* In2Zr9Sc in P4/mmm, neutral scandium-on-indium antisite defect (Sc_In), calculated in a cell of 24 atoms: DFT (r2SCAN) density of states within about 0.4 eV of the Fermi energy 1.122 states/eV per atom